Calculated properties

compound  system  method  remark  free-surface segregation energy from a substitutional site in bulk Cu (negative if bound) (solute on the Si3N4 fracture surface) [eV]
As at the Cu/β-Si₃N₄ coincidence phase boundary, (111) plane of Cu against (0001) plane of β-Si₃N₄  area per solute 0.50 nm², supercell with 9:1 surface cells, rotation angle 0°, in-plane strains in Si₃N₄ of -0.3% and -0.3%  DFT-r2SCAN  not checked against measurements; an idealized interface, with no sites tried inside the Si3N4; the conductor would break within itself first; the fracture surfaces are metastable; holds only for this coverage, as the guest rebuilds the face; includes a transfer of charge that parted faces wouldn't have  -0.58